{"compound": "Sn2Ta", "space_group": "I4/mcm", "method": "DFT-r2SCAN", "ρλ along the c-axis [10⁻¹⁶ Ω m²]": 10.55}
{"compound": "SnCuSr", "space_group": "P4/nmm", "method": "DFT-r2SCAN", "ρλ along the c-axis [10⁻¹⁶ Ω m²]": 140.3}
{"compound": "PdMo2Hf3", "space_group": "P4/mmm", "system": "on the lattice of Nb3Mo2Pd", "method": "DFT-PBEsol", "ρλ along the c-axis [10⁻¹⁶ Ω m²]": 12.79}
{"compound": "LaPtP", "space_group": "P63/mmc", "system": "on the lattice of LaPtAs", "method": "DFT-PBEsol", "ρλ along the c-axis [10⁻¹⁶ Ω m²]": 121.3}
{"compound": "AlPtSi", "space_group": "P4/nmm", "method": "DFT-PBEsol", "ρλ along the c-axis [10⁻¹⁶ Ω m²]": 15.06}
{"compound": "Cd5Pt", "space_group": "P-6m2", "method": "DFT-r2SCAN", "ρλ along the c-axis [10⁻¹⁶ Ω m²]": 12.01}
{"compound": "Pt2Y2Te", "space_group": "P-6m2", "method": "DFT-r2SCAN", "remark": "doubtful: two programs disagree under PBEsol", "ρλ along the c-axis [10⁻¹⁶ Ω m²]": 31.21}
{"compound": "ZnPdYSi2", "space_group": "I-4m2", "method": "DFT-r2SCAN", "ρλ along the c-axis [10⁻¹⁶ Ω m²]": 21.30}
{"compound": "Al4CuRu", "space_group": "P3m1", "method": "DFT-r2SCAN", "ρλ along the c-axis [10⁻¹⁶ Ω m²]": 12.98}
{"compound": "LuNi2B2C", "space_group": "I4/mmm", "system": "+1.5% uniaxial strain along [001], other dimensions held", "method": "DFT-PBEsol", "ρλ along the c-axis [10⁻¹⁶ Ω m²]": 9.446, "strain energy [meV atom⁻¹]": 2.406, "uniaxial stress (tension positive) [GPa]": 5.029}
{"compound": "AlLaCa2N", "space_group": "P4/mmm", "method": "DFT-r2SCAN", "ρλ along the c-axis [10⁻¹⁶ Ω m²]": 14.19}
{"compound": "La2Ag2SiZn", "space_group": "P3m1", "system": "on the lattice of La2Ag2SiSn", "method": "DFT-r2SCAN", "ρλ along the c-axis [10⁻¹⁶ Ω m²]": 12.88}
{"compound": "AgCa2SrN", "space_group": "P4/mmm", "method": "DFT (LDA)", "ρλ along the c-axis [10⁻¹⁶ Ω m²]": 22.03}
{"compound": "SrCa2Au3", "space_group": "P4/mmm", "system": "on the lattice of SrCa2Zn3", "method": "DFT-r2SCAN", "ρλ along the c-axis [10⁻¹⁶ Ω m²]": 12.53}
{"compound": "GePdNi2Si2", "space_group": "P4mm", "system": "on the lattice of PtPdNi2Si2", "method": "DFT-r2SCAN", "ρλ along the c-axis [10⁻¹⁶ Ω m²]": 10.04}
{"compound": "Ta4ON", "space_group": "I-4m2", "system": "on the lattice of Ta4CN", "method": "DFT-r2SCAN", "ρλ along the c-axis [10⁻¹⁶ Ω m²]": 13.55}
{"compound": "CaLaSi4", "space_group": "P6/mmm", "method": "DFT-PBEsol", "ρλ along the c-axis [10⁻¹⁶ Ω m²]": 26.96}
{"compound": "CaCo2SiP", "space_group": "I4mm", "method": "DFT-r2SCAN", "ρλ along the c-axis [10⁻¹⁶ Ω m²]": 13.79}
{"compound": "SnAgPd2", "space_group": "P4/mmm", "system": "on the lattice of Au2AgSn", "method": "DFT-PBEsol", "ρλ along the c-axis [10⁻¹⁶ Ω m²]": 20.24}
{"compound": "Au2Y3Si", "space_group": "P4/mmm", "method": "DFT-PBEsol", "ρλ along the c-axis [10⁻¹⁶ Ω m²]": 20.65}
{"compound": "SnAlSc", "space_group": "I4/mmm", "method": "DFT-r2SCAN", "ρλ along the c-axis [10⁻¹⁶ Ω m²]": 17.09}
{"compound": "Pd2InAu", "space_group": "P4/mmm", "method": "DFT-r2SCAN", "ρλ along the c-axis [10⁻¹⁶ Ω m²]": 19.16}
{"compound": "BaCuGa3", "space_group": "I4mm", "system": "on the lattice of BaCuSn3", "method": "DFT-PBEsol", "ρλ along the c-axis [10⁻¹⁶ Ω m²]": 20.07}
{"compound": "Ti4Pt", "space_group": "R-3m", "method": "DFT-PBEsol", "ρλ along the c-axis [10⁻¹⁶ Ω m²]": 10.90, "Poisson's ratio from the Hill-averaged bulk and shear moduli": 0.317, "longitudinal wave velocity of the polycrystalline aggregate [km s⁻¹]": 5.346, "vt (polycrystal) [km s⁻¹]": 2.770, "Debye temperature (elastic) [K]": 369.4}